First-principles data

InGa₄Al₂P₇ [R3m] by r²SCAN => lattice constant a 3.904 Å, lattice constant c 67.12 Å, density 3.737 g/cm³, mean distance to the nearest neighbour 2.373 Å
NiZrF₆ [Fm-3m] by HSE => lattice constant a 8.020 Å, density 3.398 g/cm³, mean distance to the nearest neighbour 2.005 Å, shortest distance from Zr to its first shell of neighbours 2.006 Å, longest distance from Zr to its first shell of neighbours 2.006 Å
MgZnO2 [P-3m1], at 10 GPa by r²SCAN => lattice constant a 2.945 Å, lattice constant c 14.45 Å, density 5.583 g/cm³, mean distance to the nearest neighbour 2.078 Å, shortest distance from O to its first shell of neighbours 2.057 Å, longest distance from O to its first shell of neighbours 2.106 Å
IrRhPt₁₀ [C2/m] by r²SCAN => lattice constant a 7.826 Å, lattice constant b 7.826 Å, lattice constant c 6.220 Å, density 20.63 g/cm³, mean distance to the nearest neighbour 2.754 Å, β of the conventional cell 108.3 °